Calculated properties

| Formula | Symmetry | System | Theory | Remark | Result | measured |
|---|---|---|---|---|---|---|
| Ba₂MgGa₇ intermetallic | P4̄m2 | Mg-site Ag, 1 of 4 replaced | HSE06 | - | ΔE_sub 0.2 eV | - |
| BaIrPtO₆ (barium iridium platinum oxide) | P312 | (112̄0) face, 7.9 Å thick layer | PBEsol | - | calculated band gap 0.3 eV | - |
| TiIr₄Zn₂Ga intermetallic | P4/mmm | neutral Ti-on-Ir antisite defect, 32-atom supercell | r²SCAN+SOC | - | electronic density of states near the Fermi level (within about 0.4 eV) 0.281 states/eV per atom | - |
| BaSr₂RhO₅ (barium strontium rhodium oxide) | Immm | (100) face, 5.7 Å thick layer | PBEsol | - | electronic density of states near the Fermi level (within about 0.2 eV) 0.582 states/eV per atom; degree of spin polarisation around E_F -70.66 %; largest atomic spin magnetic moment 1.155 Bohr magnetons | - |
| MgB2 | - | (10-11) film, about 11 Å thick, with Au for the outermost Mg | HSE06 | - | electronic density of states near the Fermi level (within about 0.2 eV) 0.111 states/eV per atom | - |
| Ta₂W₂C₃Si | C2/m | (010) face, 6.1 Å thick layer | r2SCAN | - | work function φ 4.6 eV | - |
| Zr₂MoB₆ (zirconium molybdenum boride) | P6/mmm | - | SevenNet-0 (machine-learned potential) | - | formation energy -0.8 eV atom⁻¹ | - |
| CaMgAu₂ intermetallic | R3̄m | (112̄0) face, 9.3 Å thick layer | LDA | doubtful: it includes the strain energy of another functional's geometry | surface energy 1.0 J/m2 | - |
| CoCuAl₂ intermetallic | Cmme | - | MACE-MPA-0 (machine-learned potential) | - | bulk modulus B_0 153 GPa | - |
| Ge6SnSe8 | R-3 | - | r²SCAN+rVV10 | - | lattice parameter along the a axis 9.190 angstrom; unit-cell parameter c 15.93 angstrom; calculated density 5.073 g/cc; nearest-neighbor distance averaged over all atoms 2.537 angstrom; mean interlayer distance 5.309 angstrom | - |
| Ti₃Cu intermetallic | P4/mmm | (110) face, 4.0 Å thick layer | r2SCAN | - | work function φ 4.1 eV | - |
| Sc₅Pd₄Si₆ (scandium palladium silicide) | C2/m | Sc-site Ti (12-fold site), 1 of 10 replaced | r2SCAN | - | ΔE_sub 0.6 eV | - |
| LaY₃AgAu intermetallic | I4/mmm | - | LDA | - | electronic density of states near the Fermi level (within about 0.4 eV) 1.068 states/eV per atom | - |
| Ge₅S₂Se₂Te | R3m | (112̄0) face, 3.9 Å thick layer | PBEsol | - | electron affinity (EA) 4.0 eV | - |
| TiNi4P2 | P42/mnm | (001) surface, 8.8 Å film | r²SCAN+rVV10 | - | electronic density of states near the Fermi level (within about 0.2 eV) 0.812 states/eV per atom | - |
| Fr₂AgAuCl₆ (francium silver gold chloride) | I4/mmm | (100) face, 7.2 Å thick layer | PET-MAD-S 1.6 (machine-learned potential) | - | surface energy 0.3 J/m2 | - |
| Sc2NbSi2 | P4/mbm | Hf substituting for Nb, 1 in 6 | MS-B86bl | - | electronic density of states near the Fermi level (within about 0.4 eV) 0.798 states/eV per atom | - |
| MgSn₄ZnO₆ (magnesium tin zinc oxide) | - | 2D sheet | vdW-DF2 | doubtful | ionization potential (IP) 5.4 eV | - |
| TiSi₂C₃ | Cm | neutral vacancy on the Ti sublattice (site 2 of 2), 48-atom supercell | HSE06 | - | calculated width of the largest electronic gap close to E_F 1.331 eV; calculated occupied-unoccupied gap 1.331 eV | - |
| La₂IrGe (lanthanum iridium germanide) | - | (100) thin film, ~11 Å thick, indexed on the ordered crystal's axes, outermost La replaced by Sc | HSE06 | - | electronic density of states near the Fermi level (within about 0.2 eV) 0.750 states/eV per atom | - |
| Y3PtAu2In3 | P-62m | - | MACE-MPA-0 (machine-learned potential) | - | C44 54.22 GPa; Poisson's ratio from the Hill-averaged bulk and shear moduli 0.328; longitudinal acoustic velocity (polycrystalline average) 3.800 km/s; speed of sound (shear waves, polycrystal) 1.921 km/s; Debye temperature derived from elastic moduli 225.2 K | - |
| ScFe₂GeC | Cmcm | - | PBEsol | doubtful: it relaxed to a cell whose proportions differ from the given one's by over 8% | Poisson's ratio from the Hill-averaged bulk and shear moduli 0.336; longitudinal acoustic velocity (polycrystalline average) 6.527 km/s; speed of sound (shear waves, polycrystal) 3.246 km/s; Debye temperature derived from elastic moduli 468.7 K | - |
| Fr₂PtH₂ (francium platinum hydride) | I4/mmm | - | MS-PBEl | - | m_e* 0.35 m_0 | - |
| alpha-PbO2-type manganous fluoride | - | - | BEEF-vdW | - | largest atomic spin magnetic moment 4.566 Bohr magnetons | MnF2 (rutile, P42/mnm): ordered moment 5 μB (for Mn) |
| Sb₃AsS₆ | P2₁/m | 2D sheet, 1-layer slab | r²SCAN+D3(BJ) | - | ionization potential (IP) 5.6 eV | - |
| Nb₄W₅ intermetallic | I4/mmm | (100) face, 19.2 Å thick layer | r²SCAN+D3(BJ)-ATM | - | surface energy 4.1 J/m2 | - |
| La₂NTe | Cccm | neutral vacancy on the Te sublattice, 32-atom supercell | HSE06 | - | electronic density of states near the Fermi level (within about 0.4 eV) 0.463 states/eV per atom | - |
| RuRhPt₂Al₄ intermetallic | P4mm | (110) face, 6.5 Å thick layer | r2SCAN | - | work function φ 4.8 eV | - |
| Ti₂TaRu₄Al intermetallic | R3m | Ta-site Nb, 1 of 4 replaced | BEEF-vdW | - | electronic density of states near the Fermi level (within about 0.4 eV) 0.198 states/eV per atom | - |
| Ta₅W₄Al intermetallic | P4/mmm | (110) face, 9.2 Å thick layer | GAM | doubtful: it includes the strain energy of another functional's geometry | surface energy 3.4 J/m2 | - |
| Cs₃KNiO₄ (cesium potassium nickel oxide) | Cm | - | r2SCAN | - | volume 22 A^3/atom | - |
| Rb₂LaOsO₆ (rubidium lanthanum osmium oxide) | Fm3̄m | La-site Zr, 1 of 4 replaced | PBEsol | - | electronic density of states near the Fermi level (within about 0.4 eV) 0.473 states/eV per atom | - |